Simulation summary

Q: What does r2SCAN give for ThCo3Si2 (P6/mmm) (remark: the magnetic order is undecided)?
A: The net spin moment is 0.0 μB/atom.

Q: What does r2SCAN give for tetragonal ZrFe₂P₂ (zirconium iron phosphide) (I4/mmm) (remark: the magnetic order is undecided)?
A: The net spin moment is 0.0 μB/atom.

Q: What does r2SCAN give for CaLaCu3 (Cmcm)?
A: The volume is 22 Å³/atom.

Q: What does r2SCAN give for the tetragonal intermetallic Li₂MgAl₅(112) surface (I4/mmm)?
A: The γ_surf is 0.9 J/m2.

Task: estimate the r2SCAN result for orthorhombic Na₂Pd₃P₃ (sodium palladium phosphide) (Immm).
Answer: net spin moment 0.0 μB/atom

Task: estimate the the study of doping limits (r2SCAN, against HSE06's band edges) result for Cd2Nb2O7 (Fd-3m).
Answer: n-type Fermi-level limit below EC 0.17 eV

Task: estimate the r2SCAN result for Li2Ta4O11 (R-3c).
Answer: ρ 7.43 g/cm3, formation energy with respect to competing phases 31 meV atom⁻¹ and E_coh per atom 6.88 eV/atom

Q: What does PBEsol give for orthorhombic intermetallic YSc₄Zr (Amm2)?
A: The volume is 24 Å³/atom.

Task: estimate the r2SCAN result for W2Si (Fddd).
Answer: calculated energy band gap 0.0 eV

Task: estimate the r2SCAN+rVV10 result for rhombohedral NiSb₁₅Si₁₆Te₄₈ (R3).
Answer: volume 32 Å³/atom

Task: estimate the r2SCAN result for the (411) surface of Cu8Sn (I4/mmm).
Answer: γ_surf 1.3 J/m2

Task: estimate the r2SCAN result for the (010) surface of Hg3TeS2 (Cc) (remark: on (010), next to Hg and S).
Answer: dissociative adsorption barrier of gas-phase H₂ (r2SCAN) 1.027 eV, r2SCAN energy of H₂ fragments coadsorbed on neighboring sites 0.47 eV and r2SCAN TS energy for H₂ dissociation relative to the gas-phase molecule and clean surface 1.03 eV